Task: estimate the r2SCAN+rVV10 result for a neutral Zn atom on Ga's site in clean GaAs (110) facet (1.35 nm² supercell) (remark: this method missed its lab check).
Answer: segregation energy from the 6th layer to the outermost layer, negative when segregation is favoured -0.11 eV, E_seg (layer 6 → layer 2), negative if favorable 0.01 eV, total-energy difference E_3rd layer − E_6th layer -0.02 eV and segregation energy from layer 6 to layer 4, negative if favorable -0.01 eV

Q: What does r2SCAN+rVV10 give for a neutral N atom on Si's site in H-covered 4H-SiC(0001) (0.98 nm² cell) (remark: the dopant has lost some of that site's bonds)?
A: The mean length of the N atom's bonds to the host (in the fifth atomic layer) is 1.58 Å.

Q: What does r²SCAN give for monoclinic P21/c ZrO₂ co-doped with Gd (6.25%) and Nb (6.25%) on the cation sublattice (zero external stress, random alloy modelled by one Zr₂₈Gd₂Nb₂O₆₄ SQS) (remark: not checked against measurements)?
A: The minimum pseudocubic lattice parameter is 5.164 Å, the intermediate pseudocubic lattice constant is 5.238 Å and the max(a_pc, b_pc, c_pc) is 5.342 Å.

Task: estimate the r2SCAN on HSE06 geometries result for a Fe_Si center in sinoite (Si₂N₂O) (charge 0, spin 2, about C1 symmetry, nucleus: N with 2 Si at 1.73 Å and 1 Fe at 1.81 Å, 1.81 Å from the atom with the most spin).
Answer: Voronoi atomic spin population ρ 0.069 electrons